Within PBEsol, the band of the Si-O stretch of OH bonded to Si (one mode per cell) at the reacting site after the step O-H* + GaMe3 → O-GaMe2* + CH4 on α-cristobalite SiO₂(101) slab bearing 4.9 single silanols (≡Si-OH) per square nanometer of surface (1.6 nm² surface cell) (remark: not checked against measurements; the product may have lower forms; rough, from few k-points) is found to have an infrared band strength per cell, summed over the two in-plane axes of 240 km/mol.